Computed values

When C on Al's site next to a vacancy of O in alpha-Al2O3 in R-3c is calculated with hybrid DFT (HSE06) (remark: a lower state of C_Al–v_O(+4) may be missing; C_Al–v_O(+4) may not be converged; C_Al–v_O can rearrange into a lower defect), the association energy (energy released on pairing) for (C_Al–V_O)^{••••} formed from C_Al^{••} + V_O^{••} is 0.30 eV.
When the C–Se complex (C_As–Se_As) in zinc-blende gallium(III) arsenide in F-43m is calculated with DFT (r2SCAN), the association energy (energy released on pairing) for (C_As–Se_As)^{×} formed from C_As′ + Se_As^{•} is 0.31 eV.